First-principles data

Task: estimate the DFT-PBE result for HfZn₂SiO₆ [R3].
Answer: conduction-band effective mass 0.36 mₑ